Simulation summary

formula, system, functional, remark, result
OH-covered amorphous SiO₂ (4.1 nm⁻²), "etch step (*O)2Si(OH)2 + HF(g) → (*O)SiF(OH)2 + *OH (HF breaking the Si-O back bond), at a site where one Si atom starts bonded to O at 1.60, O at 1.63, O at 1.64, O at 1.64 Å, 1.45 nm² cell", transition-state theory on RPBE//r2SCAN+rVV10, "r2SCAN+rVV10 missed its lab check on barriers; one patch of a glass that a learned potential made; one site of one small amorphous model; the surface is metastable, as it has a lower form", log10 of the rate constant (s⁻¹) from the adsorbed state at 25 °C -11.4; log10 of the rate constant (s⁻¹) from the adsorbed state at 250 °C -1.2; log10 of the rate constant (s⁻¹) from the adsorbed state at 600 °C 4.3
Cu(110) (clean surface), "ordered monolayer of the thiol C6H6S (R-SH → RS* + ½ H2, R = phenyl), 3.72 molecules per nm², 1 per cell", rev-vdW-DF2, not checked against measurements, substrate work function before coating 4.74 eV
MoO(OH)_ads + H_ads → MoO_ads + H₂O_ads on the Si termination of hexagonal MoSi₂(101̄1), -, rev-vdW-DF2, "the saddle is only one stage's, and another may be higher; the barrier may be far too high, as the path may not begin at the reactant's lowest pose; DFT didn't follow the whole path", "length of the breaking Mo-O bond in the transition state 2.62 Å; O–H distance in the transition state, forming bond 1.25 Å; modulus of the imaginary harmonic frequency of the transition structure on a rigid slab 1282 cm-1; net Bader charge on the adsorbate in the activated complex -1.24 e; ΔZPE‡ (forward) -0.07 eV"
diamond-cubic germanium, "C at an interstitial site, at the measured lattice, charge +1, spin 1/2, about C2v symmetry, nucleus: Ge with 4 Ge at 2.43 to 2.45 Å, 5.54 Å from the atom with the most spin, mean of 4 alike", DD-PBE0 on HSE06 geometries, the isotropic part lacks core polarization, isotropic hyperfine coupling A_iso of the ⁷³Ge nucleus -3.63 MHz; anisotropic ⁷³Ge hyperfine coupling constant b (A∥ = a + 2b) -0.64 MHz
interstitial hydrogen in amorphous indium gallium tin oxide (In:Ga:Sn = 4:1:1), "155-atom sample no. 3, Fermi level at the conduction band minimum, against ½H2", DFT (r2SCAN), a learned potential made the glass; not checked against measurements, "min. E_f over sites (charge state +1) -1.51 eV; energy of formation at the most favourable site (charge -1, only the hydride included at -1) 1.35 eV"
combined attack of HF and H₃O⁺ on an In(OH)₂(H₂O)-OIn(OH)₂(H₂O) cluster representing In₂O₃ with In–O bond rupture in aqueous medium, "3 further explicit waters, etchant at 1 mol/L, its parts already together, a path on which the metal first binds the new group", PBE0-D3(BJ)/SMD//B3LYP-D4, "this method missed its lab check; a structure keeps a stray imaginary mode; includes the metal's uptake of water; the metal may hold too few waters; forms with a further bridge, which can be much lower, were left out", "free energy of intermediate 1 (bond not yet cleaved, new ligand other than water bound to the metal) at 25 °C with respect to the separated reactants -123.5 kJ/mol"
"SiF₃-Si(SiH₃)(GeH₃)₂/HF₂⁻ etch reaction (SiGe cluster model, Si-Si bond breaking, aqueous)", "3 further explicit waters, etchant at 1 mol/L, associative path", ωB97M-V/SMD//B3LYP-D4, this method missed its lab check, "electronic complexation energy (reactant complex minus separated reactants) -41.2 kJ/mol; ΔE_elec of TS1 (Si-F formation) vs. separated reactants -42.3 kJ/mol; electronic energy ΔE of the first intermediate (an adduct) with the separated reactants as zero -80.0 kJ/mol; relative electronic energy of TS2 (Si-F forming and H transfer) vs. separated reactants -66.7 kJ/mol; electronic energy of the addition intermediate Int2 relative to the separated-reactant asymptote -94.3 kJ/mol; ΔEel of INT3 relative to the separated reactants, bond broken and new group on the center -70.8 kJ/mol"
bare (110) surface of rutile TiO₂, "ligand transfer O* + COCl2 → O-COCl* + Cl*, which hands Cl to a top Ti atom (originally bonded to 5 O), 1.15 nm² cell", r2SCAN+rVV10, sensitive to the slab's thickness, "d_Cl-Ti (new bond, product) 2.22 Å; d_C-O (new bond, product) 1.28 Å"
reaction Ru(Me-amd)2(CO)2* + H* → Ru(Me-amd)(CO)2* + HMe-amd* on Al/Ru-terminated RuAl(110), "HMe-amd: N,N'-dimethylacetamidine, Me-amd: N,N'-dimethylacetamidinate", harmonic transition-state theory on RPBE//rev-vdW-DF2, "only an estimate, as no saddle converged", "log10 k_fwd (s⁻¹ per site, unit coverages) at 200 °C 5.8; log10 k_fwd (s⁻¹ per site, unit coverages) at 300 °C 7.4; log10 k_fwd (s⁻¹ per site, unit coverages) at 400 °C 8.5; log10 of the site-normalized backward rate constant in s⁻¹ at unit coverages, 300 °C 0.4"
"SiH(NMe2)3 adsorbed on fluorinated bixbyite In2O3(111), with 3.4 bridging F per nm²", "coverage 0.56 per nm², intact", RPBE-D3//r2SCAN+rVV10, "not checked against measurements; at best metastable, as a reacted form is lower in r2SCAN+rVV10; a bond of the surface opens", adsorption energy E_ads (negative = exothermic) -1.18 eV
polar Pca2_1 Hf₀.₅Zr₀.₅O₂(001) slab between the W faces of two WN(0001) electrodes shorted together, "8 cation planes thick, ordered alloy, NiAs-type WN strained to fit the film, abrupt single-domain model, polarization counted from cubic fluorite", r2SCAN+rVV10, not checked against measurements; the electrode is strained by up to 7.2%; sensitive to spin, electric flux density D at mid-thickness of the film 55.6 μC/cm²
2H-stacked MoTe₂ (P63/mmc) in which arsenic substitutes for 1% of the tellurium atoms (impurity density 2.6×10²⁰ cm⁻³), "bulk layered crystal, periodic array of neutral dopants, at the undoped r2SCAN+rVV10 lattice, no spin-orbit coupling", TASK on r2SCAN+rVV10 geometries, not checked against measurements, "minority-spin VB edge shift (doped − undoped), lowest split level -0.190 eV; minority-spin spectral weight of the lowest level of the split valence band edge 9 %; doping-induced shift of the second-lowest level of the split valence band edge (minority spin) 0.073 eV; minority-spin spectral weight of the second-lowest VBM sublevel 83 %"
zinc-blende cadmium(II) telluride, "Cl-for-Te substitution, charge +1, atom: Te with 4 Cd at 2.80 to 2.87 Å, 4.6 Å from the defect", DFT (r2SCAN), -, ground-state partial charge on tellurium from Bader analysis -0.59 e; Te Bader charge variation ΔQ with respect to the perfect lattice 0.01 e
β-trisilicon tetranitride, "Ag-for-Si substitution, charge 0, spin 3/2, about Cs symmetry, nucleus: Si with 4 N at 1.67 to 1.75 Å, 3.61 Å from the atom with the most spin, mean of 2 alike", hybrid DFT (HSE06), the isotropic part lacks core polarization, isotropic hyperfine constant a(²⁹Si) 3.78 MHz; ²⁹Si dipolar hyperfine coupling T (A∥ = a_iso + 2T) 0.22 MHz
bare rutile SnO₂(110) after adsorption of 1.6 H per nm², "reaction 1/2 H2(g) → H(surface), 1.29 nm² cell", rev-vdW-DF2//r2SCAN+rVV10, "not checked against measurements; electrons probably enter the slab's conduction band, so it's sensitive to the cell and method; sensitive to the slab's thickness", mean energy of reaction for building up this coverage from zero -1.24 eV
"Zn₀.₆₇Mg₀.₃₃O (wurtzite), La content 4.17% of cation sites, compensating cation vacancies 2.08% of cation sites", "stress-free, one quasi-random Zn29Mg16La2O48 cell", DFT (PBEsol), not checked against measurements, "static k value perpendicular to the c-axis at fixed strain 8.46; static dielectric constant parallel to c at constant strain, ε∥^S 10.57"
reaction Ru(C6H6)(chd)* → Ru(cyclo[CH2CHCHCHCHCH])(C6H6)* + H* on Ru(10-15) precovered with 5.9 NH per nm², "1.69 nm² cell, chd: 1,3-cyclohexadiene", r2SCAN+rVV10//rev-vdW-DF2, "the same calculation in rev-vdW-DF2 missed its lab check on clean surfaces' barriers; the layer rearranges into a higher form than its reference, and a lower one may exist; the barrier may be far too high, as the path may not begin at the reactant's lowest pose; the search may have missed a lower arrangement of the layer; DFT didn't follow the whole path", forward activation barrier from the adsorbed reactant 0.89 eV
monoclinic P21/c HfO₂ with 6.25% cation-site Nd doping and 1.56% of O sites vacant for charge compensation, "clamped to the polar phase's (001) plane at 0% biaxial strain, in its own lowest orientation, one quasi-random Hf30Nd2O63 cell", DFT (r2SCAN), not checked against measurements, short lattice constant of the pseudocubic cell 5.054 Å; bpc (apc ≤ bpc ≤ cpc) 5.275 Å; longest edge of the pseudocubic cell 5.297 Å
bare GaP(110) surface, "recoil ejection of P from the surface, kick along the outward normal to the P atom, which has 4 P-Ga bonds to the surface and lies 2.13 Å below the highest atom, 1.25 nm² cell at 0 K, one trajectory after a recoil of 11.29 eV", r2SCAN molecular dynamics, -, peak restoring force on P 5.14 eV/Å; outward z-displacement of P at max. force 0.89 Å; emission angle with respect to the normal at the moment the phosphorus escapes the surface 49 degrees; E∥ of P as it clears the surface 1.17 eV; slab KE as P clears the surface 1.31 eV; largest slab-atom displacement at the moment the ejected P comes clear 0.73 Å
amorphous Ga-Zn oxide (Ga:Zn = 1:1), "O atom (bonded to 3 Ga; 2.65 Å from the defect) at interstitial H (charge -1; as a hydroxyl; nearest metals Ga at 2.4 Å, Ga at 2.6 Å, Zn at 2.7 Å, Ga at 2.8 Å and Ga at 2.8 Å)", LAK on r2SCAN geometries, such values missed their lab check; a learned potential made the glass; metals trap two of the electrons, ¹⁷O C_Q 5.37 MHz
zinc-blende indium monophosphide, "P–O defect pair (P_{In}–O_{P}), charge +3, C3v symmetry", DFT (r2SCAN), -, "P–O bond length at the defect (64-site supercell, single k-point) 1.511 Å; total spin magnetic moment 0 Bohr magnetons"
Si(100)-(2×1) surface made up of H–Si–Si–OH dimers with all OH groups on one side of the row, "band of the bend of OH bonded to Si (mixed with the Si-O stretch of OH bonded to Si; 3 modes per cell) at the reacting site before the step O-H* + HfCl4 → O-HfCl3* + HCl, 1.2 nm² cell", DFT (PBEsol), not checked against measurements, IIR per cell (E ⊥ surface) 40 km/mol
amorphous In-Zn oxide (In:Zn = 1:2), "O atom (bonded to 1 In and 3 Zn; 3.88 Å from the defect) at an O vacancy (charge +2; the missing O was bonded to 3 In and 1 Zn; nearest metals In at 2.2 Å, Zn at 2.2 Å, In at 2.5 Å, In at 2.5 Å and Zn at 3.2 Å)", LAK on r2SCAN geometries, such values missed their lab check; a learned potential made the glass; includes a lasting rearrangement of the glass, ¹⁷O C_Q -1.02 MHz
the reaction Si2Cl6* → 2 SiCl3* on Ni/Si-terminated NiSi(010) (axes b < a < c), -, RPBE//rev-vdW-DF2, "a lower path, on which other bonds change too, may exist; DFT didn't follow the whole path; the reactant is unbound in this method, so this means little", forward activation barrier from the adsorbed reactant 0.84 eV